Calculated properties

Crystal, Space group, System, Functional, Remark, Result
4H-silicon carbide, P6₃mc, "Si self-interstitial, 4H polytype, charge 0, Cs symmetry, local vibrational mode: the highest of 4 found about its light atoms, mainly a stretch of C-Si", r²SCAN, further local modes may be missing, harmonic frequency ω 1031 cm^-1; harmonic frequency with the defect's ²⁸Si replaced by ³⁰Si 1027 cm^-1
a-SiO₂ (4.1 OH/nm²), -, "band of the O-H stretch of hydrogen-bonded OH bonded to Si (the 2nd highest in wavenumber of 3 such; one mode per cell) at the reacting site before the step O-H* + O-Hf(C5H5)(NMe2)2* → (O)2Hf(C5H5)(NMe2)* + HNMe2 (earlier: HfCp(NMe2)3 binds at O-H and loses NMe2 as HNMe2), 1.5 nm² cell", r2SCAN+rVV10, "such values missed their lab check in r2SCAN+rVV10; one small patch, and a learned potential made the glass", harmonic frequency ω 3427 cm^-1; harmonic frequency ω of the deuterated analog (D for H) 2498 cm^-1
"Si (001) (2×1 phase, H-capped elsewhere)", -, "band of the antisymmetric B-H stretch of BH2 bonded to two Si (one mode per cell) at the reacting site after the step B2H6(g) → BH3* + BH3(g) (at the two atoms of one dimer (bare Si and bare Si)), 2.4 nm² cell", GGA-PBEsol, the product may have lower forms, harmonic frequency ω 2546 cm^-1
otherwise H-covered Ge(110), -, "band of the twist of SiH2 bonded to C and Ge (mixed with the rock of CH3 bonded to Si; one mode per cell) at the reacting site after the step SiH3CH3(g) → SiH2CH3* + H* (at two bonded surface atoms (bare Ge and bare Ge)), 1.4 nm² cell", r2SCAN+rVV10, the product may have lower forms, harmonic frequency ω 599 cm^-1; harmonic frequency ω of the deuterated analog (D for H) 429 cm^-1
wurtzite AlN, P63mc, "Ga on Al's site next to interstitial H, charge +1, Cs symmetry, local vibrational mode: the only one, mainly a stretch of N-H", RPBE at r2SCAN's lattice, the structure may be metastable in r2SCAN, harmonic frequency ω 3532 cm^-1
bare m-HfO₂(1̄11), -, "band of the umbrella of CH3 bonded to Si (3 modes per cell) at the reacting site after the step SiMe3(NMe2) → SiMe3* + NMe2*, 1.3 nm² cell", GGA-PBEsol, such values missed their lab check in r2SCAN+rVV10; the product may have lower forms, intensity-weighted average harmonic wavenumber 1204 cm^-1
β-silicon nitride, -, "Mg-P pair (Mg_Si–P_Si), charge -1, C1 symmetry, local vibrational mode: the 3rd highest of 4 found about its light atoms, in a phonon gap", PBEsol at r2SCAN's lattice, "its lab check passed, but had no case like this; further local modes may be missing", harmonic frequency ω 815 cm^-1
α-alumina, -, "C-O pair (C_Al–Oᵢ), charge -1, C1 symmetry, local vibrational mode: the 3rd highest of 3", PBEsol at r2SCAN's lattice, "its lab check passed, but had no case like this", harmonic frequency ω 921 cm^-1
zincblende GeSi, F4̄3m, "C interstitial, an ordered alloy, charge 0, C2v symmetry, local vibrational mode: the 3rd highest of 3, mostly of atoms other than the defect's C", HSE06 at r2SCAN's lattice, -, "ω_harm (64-site cell, 1 k-point) 488 cm^-1"
IGZO, P2/m, "Si-O pair (Si_Ga–Oᵢ), Ga and Zn ordered in rows, charge -1, C1 symmetry, local vibrational mode: the highest of 4", HSE06 at r2SCAN's lattice, "its lab check passed, but had no case like this", harmonic frequency ω 929 cm^-1